Calculated properties

formula	case	functional	remark	quadrupole coupling C_Q of ²H [MHz]	field-gradient asymmetry η
low-density non-crystalline InGaZnO4 (mass density 5.24 g/cm³)	H atom (of a hydroxyl; nearest O at 1.002 and 1.64 Å; its O has Ga at 2.02 Å (which has 5 O), In at 2.18 Å (5 O)) at interstitial H (charge -1; as a hydroxyl; nearest metals Ga at 2.5 Å, In at 2.6 Å, In at 2.9 Å, Ga at 2.9 Å and In at 3.0 Å)	r2SCAN meta-GGA	such values missed their lab check, which had only other elements; a learned potential made the glass; metals trap two of the electrons, and in HSE06 such forms are almost never as stable as charge +1; includes a lasting rearrangement of the glass	0.190	0.06
amorphous oxide of Ga and Zn in the atomic ratio 1:2	H atom (neighbours Ga at 1.63 Å (which has 4 O), Zn at 1.76 Å (3 O); nearest O at 2.46 and 2.52 Å) at an O vacancy holding one H (charge -1; as H on metal; the missing O was bonded to 1 Ga and 3 Zn; nearest metals Zn at 1.5 Å, Zn at 1.6 Å, Zn at 1.8 Å, Zn at 2.0 Å and Zn at 3.3 Å)	LAK on r2SCAN geometries	such values missed their lab check, which had only other elements; a learned potential made the glass; metals trap two of the electrons, and in HSE06 such forms are almost never as stable as charge +1	0.092	0.05
amorphous In-Ga-Zn-O (In:Ga:Zn = 3:1:2)	H atom (neighbours Zn at 1.63 Å (which has 3 O), Ga at 1.91 Å (4 O), In at 2.33 Å (3 O); nearest O at 2.43 and 2.56 Å) at an O vacancy holding one H (charge -1; as H on metal; the missing O was bonded to 2 In, 1 Ga and 1 Zn; nearest metals Zn at 1.9 Å, Ga at 2.0 Å, In at 2.1 Å, In at 2.4 Å and Ga at 3.4 Å)	HSE06 on r2SCAN geometries	such values missed their lab check, which had only other elements; a learned potential made the glass; it may ionize in a larger cell; metals trap two of the electrons, and in HSE06 such forms are almost never as stable as charge +1	0.052	0.72
amorphous In-Ga oxide (In:Ga = 3:1)	H atom (neighbours Ga at 1.60 Å (which has 3 O), In at 2.05 Å (5 O); nearest O at 2.74 and 2.77 Å) at an O vacancy holding two H (charge +2; as one H on metal and a hydroxyl; the missing O was bonded to 2 In and 2 Ga; nearest metals Ga at 2.0 Å, In at 2.2 Å, Ga at 2.2 Å, In at 2.7 Å and Ga at 3.4 Å)	HSE06 on r2SCAN geometries	such values missed their lab check, which had only other elements; a learned potential made the glass	0.085	0.17
amorphous In-Ga-Zn-O (In:Ga:Zn = 2:1:2)	H atom (neighbours Ga at 1.67 Å (which has 3 O), Zn at 1.75 Å (3 O); nearest O at 2.64 and 2.67 Å) at an O vacancy holding one H (charge -1; as H on metal; the missing O was bonded to 2 Ga and 1 Zn; nearest metals Zn at 1.7 Å, Ga at 1.8 Å, Ga at 2.6 Å, Zn at 2.9 Å and In at 3.2 Å)	LAK on r2SCAN geometries	such values missed their lab check, which had only other elements; a learned potential made the glass; it may ionize in a larger cell; metals trap two of the electrons, and in HSE06 such forms are almost never as stable as charge +1; includes a lasting rearrangement of the glass	0.073	0.18
amorphous In-Ga-Zn-O (In:Ga:Zn = 10:1:1)	H atom (neighbours In at 1.84 Å (which has 4 O), In at 1.99 Å (4 O); nearest O at 2.79 and 2.84 Å) at an O vacancy holding one H (charge +1; as H on metal; the missing O was bonded to 3 In and 1 Zn; nearest metals In at 2.1 Å, In at 2.2 Å, Zn at 2.4 Å, In at 2.8 Å and In at 3.4 Å)	r2SCAN meta-GGA	such values missed their lab check, which had only other elements; a learned potential made the glass	0.056	0.20
amorphous oxide of In and Zn in the atomic ratio 1:5	H atom (neighbours Zn at 1.69 Å (which has 3 O), Zn at 1.86 Å (4 O), Zn at 2.01 Å (2 O); nearest O at 2.72 and 2.90 Å) at an O vacancy holding one H (charge -1; as H on metal; the missing O was bonded to 4 Zn; nearest metals Zn at 1.8 Å, Zn at 1.9 Å, Zn at 2.1 Å, Zn at 2.7 Å and Zn at 3.1 Å)	LAK on r2SCAN geometries	such values missed their lab check, which had only other elements; a learned potential made the glass; it may ionize in a larger cell; metals trap two of the electrons, and in HSE06 such forms are almost never as stable as charge +1; the sign means little, as η is near 1	-0.037	0.92
amorphous In-Ga-Zn oxide (In:Ga:Zn = 2:1:1)	H atom (neighbours Ga at 1.78 Å (which has 4 O), In at 2.03 Å (5 O); nearest O at 2.40 and 2.59 Å) at interstitial H (charge -1; as H on metal; nearest metals Ga at 1.8 Å, In at 2.0 Å, Zn at 2.5 Å, In at 3.1 Å and Ga at 3.2 Å)	LAK on r2SCAN geometries	such values missed their lab check, which had only other elements; a learned potential made the glass; usually not the lowest form at this charge	0.033	0.71